Computed values

1. the gas-phase dissociation Mo(CO)4(NH3) → Mo(CO)3(NH3) + CO: r2SCAN-D4//ωB97X-D3(BJ) (remark: not checked against measurements) 0 K bond dissociation energy 1.73 eV
2. gas-phase dissociation Nb(O)Me → NbO + CH3: B2GP-PLYP-D3(BJ)//ωB97X-D3(BJ) (remark: not checked against measurements) 0 K bond dissociation energy 2.56 eV
3. gas-phase dissociation Ga(OMe)2 → Ga(OMe) + OCH3: B2GP-PLYP-D3(BJ)//ωB97X-D3(BJ) (remark: not checked against measurements) 0 K bond dissociation energy 1.57 eV
4. dissociation of CH<sub>2</sub>SiH<sub>3</sub> into SiH<sub>2</sub>CH<sub>2</sub> and H in the gas phase, parent molecule: silylmethyl radical: CCSD(T)//ωB97X-D3(BJ) (remark: not checked against measurements) 0 K bond dissociation energy 2.34 eV